* MgK₂ZnH₅F (I4mm): r2SCAN+D4 (remark: doubtful: the cell and its end members may not have kept one structure) excess enthalpy over a mechanical mixture of Fm3̄m MgK₂ZnF₆ and Fm3̄m MgK₂ZnH₆ -7.296 meV atom⁻¹
* MgK₂ZnH₄F₂ (I4/mmm): HSE06 (remark: doubtful: the cell and its end members may not have kept one structure) excess enthalpy over a mechanical mixture of Fm3̄m MgK₂ZnF₆ and Fm3̄m MgK₂ZnH₆ -4.739 meV atom⁻¹